We ran G0W0@HSE06 on silver(II) oxide (P2_1/c, No. 14) (start: HSE06) and found that its lowest direct QP gap from one-shot GW starting from HSE06 is 1.24 eV and its difference between the lowest direct and fundamental band gaps (E_dir − E_g) from G₀W₀ on top of HSE06 is 0.26 eV.